Simulation summary

Crystal  Symmetry  System  Theory  Result  expt.
Y2Sc2AlN5  #8  lead incorporated on the scandium sublattice (site 1 of 2), x_Pb = 10%  PBE  a-axis lattice constant 10.83 angstrom; b lattice parameter 3.271 angstrom; c-axis length 8.083 angstrom; average distance from the dopant site to its 6 nearest neighbors 2.488 angstrom; relative change in volume per atom 1.432 %  -
In4TeSSe2  #8  -  PBE+D3(BJ)  volume per atom 30 Å³/atom  -
ScTaS6  #6  2D sheet, 1-layer slab  r²SCAN+D3(BJ)  cleavage energy 0.5 J m⁻²  -
BaSnS2 (010) surface  #14  12.1-Å-thick slab  HSE06@PBE  calculated band gap Eg 2.6 eV  bulk BaSnS2 (monoclinic, P21/c): band gap 2.4 eV